Computed values

At the rev-vdW-DF2 on r2SCAN+rVV10 geometries level, the reaction Si-O + H2S → Si-SH + H-O of one molecule with one Si-O bond in P2O5-SiO2 glass with an atomic ratio Si:P of 8:1 (model composition Si32P4O74) (single reaction site picked for a low TS: breaking bond 1.63 Å, first shell of attacked Si 4 O, first shell of leaving O 2 Si, angle at leaving atom 127°) (remark: not checked against measurements; the glass is a bond-switching model) shows an energy of the pre-reaction complex relative to the gas-phase molecule and the bare glass of -0.26 eV.

At the PBE0-D3(BJ) on r2SCAN+rVV10 geometries level, the reaction B-N + HBr → B-Br + H-N of one molecule with one B-N bond in amorphous SiBCN containing 8 atomic percent hydrogen (modeled as Si28B24N54C8H10) (at one 1.43 Å bond picked as typical, with the attacked B bonded to 2 N and 1 C, and the leaving N to 2 B and 1 Si at angles of 107° and 120° to the bond) (remark: not checked against measurements; the glass is a bond-switching model; this glass's gap and easiest reactions may be those of defects) shows an energy of the pre-reaction complex relative to the gas-phase molecule and the bare glass of -0.78 eV.